formula; space group; case; functional; remark; result
amorphous indium gallium zinc oxide with an atomic ratio of In:Ga:Zn = 5:1:3; -; O atom (bonded to 3 In and 1 Zn at 2.06 to 2.34 Å), pristine structure from quench run 3; r2SCAN; "such values missed their lab check; a learned potential made the glass"; "¹⁷O QCC (C_Q) 3.47 MHz; electric field gradient asymmetry parameter 0.68"
wurtzite-type AlN containing O at 6.25% of anion sites and charge-balancing cation vacancies at 2.08% of cation sites; -; epitaxial (0001) film, in-plane biaxial strain of -2%, Al47N45O3 supercell; PBEsol; not checked against measurements; stiffened longitudinal acoustic velocity along c 11.09 km/s
elementary step SiClCH3* + * → CH3* + SiCl* on Co(0001); -; -; rev-vdW-DF2; -; "d(C–Si) at the transition state for the bond being cleaved 2.29 Å; magnitude of the imaginary frequency at the transition state in the rigid-slab approximation 204 1/cm; net QTAIM charge on the adsorbate in the transition state 0.14 e; zero-point energy correction to the forward activation energy -0.04 eV"
the gas-phase dissociation GaH2Ph⁻ → GaH2 + Ph⁻; -; -; ωB97M-V//ωB97X-D3(BJ); not checked against measurements; dissociation energy at 0 K 2.94 eV
non-crystalline SiO2 with 4.1 surface OH groups per square nanometer; -; "tricarbonyl(cycloheptatriene)molybdenum adsorbed on a full inhibitor layer of acetic acid (bound by AcOH + OH* → C2H3O2* + H2O; 3.4 per nm²), less one molecule per cell,, cell footprint 1.45 nm²"; transition-state theory on r2SCAN+rVV10; "not checked against measurements; one patch of a glass that a learned potential made; the slab has a lower form; with estimated vibrations"; "Arrhenius activation energy Ea,des for desorption of the intact molecule, T = 250 °C 0.67 eV; log10 of the pre-exponential for desorption of the adsorbed molecule without reaction, in s⁻¹, at 250 °C 17.9; log10 k_des (k_des in s⁻¹) for desorption of the intact molecule at 150 °C 9.9; log10 k_des (k_des in s⁻¹) for desorption of the intact molecule at 250 °C 11.5; log10 k_des (k_des in s⁻¹) for desorption of the intact molecule at 350 °C 12.5"
gaseous Ti(C5Me5)(OMe)3⁻; -; doublet, anion of: trimethoxo(pentamethylcyclopentadienyl)titanium; ωB97X-D3(BJ); -; "smallest oxygen–titanium–oxygen angle 98 degrees; θ_max(O–Ti–O) 102 degrees"
cubic Au; No. 225; V_Au-mediated Pt_Au diffusion, path: the lowest for long-range travel; PBEsol; -; migration barrier Em 1.22 eV
Ir(111) (clean surface); -; C atom (bonded to 3 C and Pt) of intact adsorbed Pt(MeCp)Me3, adsorbate coverage of 0.98 per nm²; PBEsol ΔSCF on r2SCAN+rVV10 geometries; its lab check passed, but had no case like this; C 1s binding energy (referenced to the Fermi level, calibrated to one measured line) 284.64 eV